We ran r2SCAN on Cu at the Σ9 (114)[1-10] symmetric tilt grain boundary in bcc Mo (1.19 at/nm² of solute) (remark: this method missed its lab check) and found that its segregation energy from its most stable site in bulk Mo (negative if bound) (most stable site) is -1.08 eV.